## monoclinic Hf2ZrSe3Te3 in Cm, ultrathin sheet, 1 monolayer
PBE+D3(BJ) results
cleavage energy Ecl: 0.44 J/m2